Simulation summary

| crystal | symmetry | method | theoretical density [g cm⁻³] | energy relative to competing phases [meV per atom] | crystal binding energy relative to isolated atoms [eV atom⁻¹] |
|---|---|---|---|---|---|
| LiBeN | P21/c, No. 14 | r2SCAN+rVV10 | 2.11 | 43 | 4.41 |